| formula | system | functional | net spin on all the Al atoms [electrons] | net spin on all the N atoms [electrons] | net spin on all the Y atoms [electrons] |
|---|---|---|---|---|---|
| 2H-AlN | nearest-neighbor Y_Al–V_N pair, charge -2, spin 1/2, about Cs symmetry | HSE06 | 0.50 | 0.24 | 0.26 |